| compound | symmetry | case | theory | remark | result |
|---|---|---|---|---|---|
| Hf4AuZn | Cmmm | - | MACE-MPA-0 (machine-learned potential) | - | bulk modulus 123 GPa |
| ZrNi2P2 | I4/mmm | +1% biaxial (100) strain at constant perpendicular cell length | r²SCAN+rVV10 | - | electronic DOS in a window of about ±0.2 eV centered on the Fermi energy 0.365 states/eV per atom; strain energy per atom 3.639 meV per atom; average in-plane stress (tensile positive) 4.242 GPa |
| CoPt8 | I4/mmm | 5 GPa | MEAM (force field) | - | lowest zone-centre optic mode frequency (negative when imaginary) 106.2 cm^-1 |
| GaBiO4 | Cmmm | +4.5% shear strain between [100] and [001] | HISS | - | calculated bandgap energy 2.4 eV |
| ZrNi2Si2 | I4/mmm | +2.4% biaxial (001) strain at constant perpendicular cell length | PBEsol | without LO-TO splitting | highest Γ-point phonon frequency 462 cm^-1 |
| ordered In0.75Al0.25Sb0.5As0.5 | Pmm2 | - | MN15-L | - | hole eff. mass (directional harmonic avg.) 0.087 m₀ |
| Pb2CdSn3S6 | C2/m | - | LDA | doubtful: the gap is so narrow that the bands may be inverted | hole eff. mass (directional harmonic avg.) 0.142 m₀ |
| zinc-blende lanthanum mononitride | - | - | PBEsol | without LO-TO splitting | highest Γ-point phonon frequency 343 cm^-1 |
| W2RuPt | I4/mmm | - | HSE06 | - | calculated bandgap energy 0.0 eV |
| Hf2PtSe6 | R-3 | using the Hf2ZrSe6 cell parameters | r²SCAN+D3(BJ) | - | average distance from each atom to its closest neighbor 2.587 angstrom; mean distance d_avg of the 6 nearest atoms from the Pt site 2.560 angstrom |
| LaScOTe2 | P4/nmm | - | PBEsol | - | average volume per atom 25 Å³ per atom |
| TaAgCu4 | F-43m | - | PBEsol | without LO-TO splitting | highest Γ-point phonon frequency 373 cm^-1 |